{"formula": "NaBa3TaO6", "sg": "R-3c", "case": "Ba_Na", "xc": "HSE06 hybrid DFT", "(0/−) thermodynamic transition level below the conduction band edge [eV]": 0.32}
{"formula": "N-Nb2O5", "sg": "C2/m", "case": "V_O, 4i Wyckoff site with reduced coordinates (0.3, 0, 0.78)", "xc": "r2SCAN with HSE06 band edges", "remark": "further charges may be stable; By its imaginary polar vibration the perfect crystal would distort at 0 K, and these numbers are for the undistorted form", "(2+/+) thermodynamic transition level below the conduction band edge [eV]": 0.65}
{"formula": "Ca2VO4Cl", "sg": "Pbcm", "case": "V on Ca's site, site 4d at 0.36 0.53 0.25", "xc": "r2SCAN with HSE06 band edges", "(0/−) thermodynamic transition level below the conduction band edge [eV]": 0.57}
{"formula": "RbNa2BO3", "sg": "Pmmn", "case": "Pr on Na's site", "xc": "HSE06 hybrid DFT", "remark": "further charges may be stable; 4f levels left out", "(+/0) thermodynamic transition level below the conduction band edge [eV]": 0.24}
{"formula": "Ag2PO3F", "sg": "C2/c", "case": "Cl_O, Wyckoff position 8f (0.15, 0.15, 0.11)", "xc": "r2SCAN with HSE06 band edges", "(+/−) thermodynamic transition level below the conduction band edge [eV]": 0.57}
{"formula": "zinc-blende GeSi", "sg": "F-43m", "case": "B on Si's site", "xc": "HSE06 hybrid DFT", "(0/−) thermodynamic transition level below the conduction band edge [eV]": 1.07}
{"formula": "Cu2Al2SeS3", "sg": "C2", "case": "Cr_Cu", "xc": "DD-RSH-CAM", "(0/−) thermodynamic transition level below the conduction band edge [eV]": 0.12}
{"formula": "Ba2LaNbO6", "sg": "C2/m", "case": "La_Ba", "xc": "r2SCAN with HSE06 band edges", "remark": "further charges may be stable", "(+/0) thermodynamic transition level below the conduction band edge [eV]": 0.35}
{"formula": "PbTiO3", "sg": "C2/c", "case": "interstitial H", "xc": "DD-RSH-CAM", "(+/0) thermodynamic transition level below the conduction band edge [eV]": 0.97, "(0/−) thermodynamic transition level below the conduction band edge [eV]": 0.89}
{"formula": "Bi4V2O11", "sg": "P-1", "case": "Mo_V", "xc": "DD-RSH-CAM", "remark": "further charges may be stable", "(+/0) thermodynamic transition level below the conduction band edge [eV]": 1.64}
{"formula": "cubic Hf3N4", "sg": "I-43d", "case": "Hf-site vanadium", "xc": "r2SCAN with HSE06 band edges", "(−/2−) thermodynamic transition level below the conduction band edge [eV]": 0.12}
{"formula": "RbLaW2O8", "sg": "C2/m", "case": "Zr_La", "xc": "r2SCAN with HSE06 band edges", "remark": "further charges may be stable", "(+/0) thermodynamic transition level below the conduction band edge [eV]": 0.76, "(0/−) thermodynamic transition level below the conduction band edge [eV]": 0.60}